## thermal ALD of Mo on Mo(110) from Mo(PhMe)2, then HI, then H2, doses: 10 Pa for 2 s then 100 Pa for 10 s then 100 Pa for 10 s, with 5 s purges
a mean-field microkinetic model on r2SCAN+rVV10//rev-vdW-DF2 (worse than guessing on published processes) results
remark: this model missed its lab check; the model has no sink for the precursor's carbon, so any that stays limits growth; no growth of Mo, with solid MoC favoured; that may be false, as this functional puts deposition too far uphill
net Mo GPC at 300 °C: 0.00 atoms/nm²
net Mo GPC at 400 °C: 0.014 atoms/nm²

## thermal ALD process for Mo3Si with MoCl4 as the first precursor and SiH2Cl2 as the second reactant on Si-terminated Mo3Si(110), doses: 10 Pa for 2 s then 100 Pa for 10 s, with 5 s purges
a mean-field microkinetic model on optB88-vdW//rev-vdW-DF2 (worse than guessing on published processes) results
remark: this model missed its lab check; some by-products' volatility is assumed; self-limited growth, off the film's composition; the amount may depend on the film's assumed reach
net Mo GPC at 200 °C: 13 atoms/nm²
net Si GPC at 200 °C: 27 atoms/nm²
net Mo GPC at 300 °C: 21 atoms/nm²
net Si GPC at 300 °C: 42 atoms/nm²
net Mo GPC at 400 °C: 20 atoms/nm²
net Si GPC at 400 °C: 40 atoms/nm²

## MoF5/SiH3Cl thermal ALD process for MoSi2 on Si-terminated hexagonal MoSi2(10-11), doses: 10 Pa for 2 s then 100 Pa for 10 s, with 5 s purges
a mean-field microkinetic model on RPBE//rev-vdW-DF2 (worse than guessing on published processes) results
remark: this model missed its lab check; some by-products' volatility is assumed; saturation is unsure, as dense layers rebuild the surface; no growth of MoSi2; that may be false, as this functional puts deposition too far uphill
net Mo GPC at 300 °C: 0.073 atoms/nm²
net Si GPC at 300 °C: 0.00 atoms/nm²